DFT results

ordered GeS0.25Se0.5Te0.25 (Pm, monoclinic), under uniaxial strain of +1% in the [100] direction
functional: rev-vdW-DF2
mean atomic volume: 24.4 Å3/atom

PbSiCSn (Cm, monoclinic)
functional: DFT-PBEsol
mass per unit volume: 7.327 g/cm³
avg. NN distance r_NN: 2.261 Å
lattice parameter a: 27.23 Å
lattice parameter b: 3.214 Å
lattice parameter c: 5.817 Å
β (conventional cell): 102.1 °